amorphous InGaZnO4 (cooled at 270 K/ps), O atom (bonded to 1 In, 1 Ga and 1 Zn; to 1 In, 1 Ga and 2 Zn without the defect; 3.47 Å from the defect) at an O vacancy with one H 4.0 Å away (charge +1; as H on metal; the missing O was bonded to 1 In and 2 Zn; the metals nearest to the vacant site are Zn at 1.8 Å, In at 2.2 Å, Zn at 2.3 Å, In at 2.8 Å and Ga at 3.1 Å) / r2SCAN (remark: not checked against measurements; a learned potential made the glass; includes a lasting rearrangement of the glass; without the cell's charged background, about 0.2 eV higher per unit of positive charge; with the core hole its sign may differ) / initial-state oxygen 1s core-electron binding energy minus its mean value in the film without defects -0.03 eV / initial-state O 1s core-level binding energy shift relative to the same atom in the defect-free structure 0.03 eV
gaseous Fe(C2Me2)(CO)4, name: (2-butyne)tetracarbonyliron / ωB97M-V//ωB97X-D3(BJ) / Fe 3d character of the orbital vacated on vertical ionization 50 % / C 2p character of the orbital vacated on vertical ionization 33 % / O 2p character of the orbital vacated on vertical ionization 7 % / C 2s character of the orbital vacated on vertical ionization 5 % / root-mean-square radius of the orbital emptied on vertical ionisation 1.7 Å